We ran optB88-vdW on a (110) slab of HfIrSn [F-43m] (11.1 Å film) and found that its density of states N(E) averaged over approximately E_F ± 0.2 eV is 0.926 states/eV per atom.

We ran RPA@PBEsol on Nb2CrFe3 [R-3m] (remark: doubtful: it includes the strain energy of another functional's geometry) and found that its E_form is -0.06 eV/atom.

We ran HSEsol on a 2D sheet of MgI2 [P3m1] (4 layers) and found that its theoretical VBM–CBM gap is 4.43 eV.

When a (001) film of NiPt (about 8 Å thick, with Ru for the outermost Ni) is calculated with DFT (PBEsol), the avg. NN distance r_NN is 2.608 Å, the thickness d from the bottommost to the topmost atom is 5.813 Å and the nearest-neighbour separation between a substitutional atom and the host film is 2.608 Å.

When Se substituting for Sn in Cu2ZnSnS4 [I-42m] (1 in 4) is calculated with N12-SX, the theoretical largest energy gap near the Fermi level is 0.871 eV and the theoretical electronic gap between occupied and empty levels is 0.871 eV.

When a 2D sheet of Bi2Sb2Se3Te3 [P2/m] (2 layers) is calculated with r2SCAN meta-GGA, the ionization potential (IP) is 5.25 eV.

When the (110) surface of Sc3CoZn2 [P4/mmm] (4.5 Å film) is calculated with HISS, the theoretical VBM–CBM gap is 0.00 eV.

When the point defect V(Ti)^× in Ti2Cu3Al [P63/mmc] (36-atom cell, from the pure elements) is calculated with PET-OMat-S (machine-learned potential), the formation energy E_f is 2.03 eV.